one adsorbed niobium atom at a step with a triangular microfacet (B type) on the (0001) surface of zinc
functional: transition-state theory on RPBE
remark: the same calculation in r2SCAN+rVV10 missed its lab check on barriers; the prefactor is assumed, and may be tenfold off
terrace diffusion hop rate per path at 25 °C: 1.6e-05 s⁻¹
terrace diffusion hop rate per path at 100 °C: 0.070 s⁻¹
terrace diffusion hop rate per path at 250 °C: 1000 s⁻¹
terrace diffusion hop rate per path at 400 °C: 230000 s⁻¹

Ti at the Σ3(112)[1-10] symmetric tilt GB in fcc Rh, substituting for Rh, 2.83 solute atoms per nm²
functional: r2SCAN + Landauer transport
remark: this method missed its lab check on pure metals' clean boundaries; may not be converged
added area-specific resistance vs. the undoped boundary: 0.089 fΩ m²
specific resistance (resistance × area): 0.456 fΩ m²
R̄: 51.3 %
Landauer conductance per unit cross-sectional area: 1.125 ×10¹⁵ S/m²